First-principles data

Crystal, System, Theory, Remark, Standard Gibbs energy change at 25 °C [kJ/mol]
"aqueous conversion of [Sn(OH)(H2O)5]³⁺ (octahedral, singlet) to [Sn(OH)(H2O)6]³⁺ (pentagonal bipyramidal, singlet)", balanced by liquid water, r2SCAN-D4/SMD//B3LYP-D4 with no outer waters, not checked against measurements, 2.0
"the aqueous conversion of [VO(H2O2)(O2)2]⁻ (roughly pentagonal pyramidal, singlet, ligand bound by 4 O and 1 OH, protonated at O and coordinated O) to [VO(HO2)2(O2)]⁻ (pentagonal pyramidal, singlet, ligand bound by 4 O and 1 OH, protonated at O and coordinated O)", "balanced by liquid water; ligand, in any protonation state: peroxide", PBE0-D3(BJ)/SMD//B3LYP-D4 with no outer waters, not checked against measurements, -3.8